Computed values

At the HSE06 level, Cu₂Mg₃O₁₂P₃ in C2/c, monoclinic shows a max abs(m) in Cu atomic spheres of 0.75 μB.
At the r2SCAN level, CoGe₂NiSr in I4̄m2, tetragonal shows a net magnetic moment μ of 0.0 μB/atom.